α-cristobalite SiO2(101) with 4.9 single silanols per nm², O atom (in C3H9O3Si; bonded to C and O; accepting an H bond from O) of the adsorbed product of the step O-SiMe3* + O3 → O-SiMe2(CH2-OOOH)* (earlier: SiMe3(NMe2) binds at O-H and loses NMe2 as HNMe2), coverage 0.61 per nm²
functional: HSE06 ΔSCF on r²SCAN+rVV10 geometries
remark: not checked against measurements; the product may have lower forms
core-level O 1s binding-energy shift (relative to O bonded to O in gaseous O3): -2.09 eV

amorphous SiO2 with an amorphous Al2O3 overlayer, O atom (bonded to 1 H at 0.97 Å and 2 Al at 1.86 Å; bonded to the added H; 3.1 Å into the amorphous Al2O3 from the interface) at interstitial H (charge +1; 4.0 Å into the amorphous Al2O3 from the interface) in a stack
functional: r²SCAN ΔSCF on HSE06 geometries
remark: atoms' shifts narrowly missed their lab check; one small model of the interface
core-level O 1s binding-energy shift (relative to the same atom without the defect): 3.75 eV